Calculated properties

With PBEsol, we obtain for Bi₂Ga₅N₂P in R3m, rhombohedral a formation energy from the elements of -0.06 eV/atom.

Calculations on Al₂Pd in Fm3̄m, cubic with HSE12s yield a computed bandgap of 0.00 eV.

Calculations on BaBi₄O₁₂Sr in C2/m, monoclinic (ε_biax = -1.6% in the (001) plane) with r2SCAN yield a cell volume per atom of 16.6 A^3/atom.

With r2SCAN, we obtain for N₃W₂Zr₂ in C2/m, monoclinic (-0.8% [100] uniaxial strain) an average DOS within approximately ±0.2 eV of the Fermi level of 0.244 states/eV per atom, an energy relative to the unstrained structure of 0.776 meV atom⁻¹ and a σ (uniaxial, tension positive) of -2.637 GPa.

Calculations on AgCdF₃ in Pm3̄m, cubic with PBEsol (remark: without LO-TO splitting) yield an ω_max(Γ) of 482 cm-1.

With r2SCAN, we obtain for Ge₃Si in P2₁/m, monoclinic (ε_biax = -2% in the (001) plane) an energy relative to the unstrained structure of 11.30 meV atom⁻¹ and an average in-plane stress (tensile positive) of -4.071 GPa.

With rev-vdW-DF2, we obtain for GaAlNSb in Pmn21 (remark: doubtful: the cell's symmetry or starting geometry may have kept it from a lower structure) a cell volume per atom of 18.6 A^3/atom.

Calculations on CdAl8 in I4/mmm with BLYP (remark: doubtful) yield an average DOS within approximately ±0.2 eV of the Fermi level of 0.332 states/eV per atom.

In experiments on unstrained BW2 (I4/mcm), the band gap is 0 eV (a metal, no gap). Calculations on BW₂ in I4/mcm, tetragonal (-2.25% [001] uniaxial strain) with HSE06 yield a computed bandgap of 0.00 eV.

Calculations on CaCu₂MgSb₂ in P3̄m1, trigonal with PBEsol yield a formation energy from the elements of -0.45 eV/atom.

With vdW-DF2, we obtain for Ir₃Pd₅ in Cmmm, orthorhombic a cell volume per atom of 16.5 A^3/atom.

Calculations on CuFeS2 in I-4 (+3% uniaxial strain along [001]) with r2SCAN yield a net magnetization of 0.00 μ_B/atom.

With r2SCAN, we obtain for GdInS2 in R-3m a computed bandgap of 1.17 eV.

Experiment gives unstrained SiC (phase not stated) a band gap of 3.26 eV. Calculations on SiC in P3m1 (+0.75% shear strain between [11-20] and [0001]) with HSE06 yield a computed bandgap of 2.62 eV.

With HSE06, we obtain for Hf₂PtRe in P4/mmm, tetragonal a lowest q = 0 optical phonon frequency ν_opt (minus sign if imaginary) of 99.00 cm-1.

With v2-sregTM, we obtain for Cd₃GaSr₄ in Pmm2, orthorhombic a computed bandgap of 0.00 eV.